Crystal & Symmetry & System & Functional & Remark & Result \\
\hline
Zr5Al2C3 & R-3m & +3% uniaxial strain along [11-20], other dimensions held & PBEsol & - & N(E) within ~0.2 eV of E$_{F}$ 0.297 states/eV per atom; strain energy 13.05 meV per atom; uniaxial normal stress (compression negative) 8.361 GPa \\
LuGaO$_{3}$ & R3c, no. 161 & - & LDA & doubtful & hole conductivity effective mass (directional harmonic mean) 3.990 m0 \\
MgLaGe & I4$_{1}$md, no. 109 & lattice fixed to that of LaAlGe & r2SCAN & - & N(E) within ~0.2 eV of E$_{F}$ 0.751 states/eV per atom \\
GaInN$_{2}$ & P3m1, no. 156 & [1$\bar{1}$00] axis strained uniaxially by -0.75% & PBEsol & - & volume 13 Å^3/atom \\
Au$_{4}$C$_{2}$N$_{3}$F$_{3}$ & P$\bar{6}$2m, no. 189 & - & PBE+D3(BJ) & - & E$_{f}$ 0.5 eV atom⁻¹ \\
ZrHfO$_{4}$ & P$\bar{4}$m2, no. 115 & +1.2% (001) biaxial strain & HSE06@PBE & - & theoretical electronic band gap 6.0 eV \\
WMo2ReS8 & P-6m2 & +2% uniaxial strain along [11-20] & GFN1-xTB (tight binding) & - & volume 18 Å^3/atom \\
Ti$_{2}$ScKO$_{6}$ & Amm2, no. 38 & - & PBE & - & theoretical lowest direct bandgap 3.015 eV \\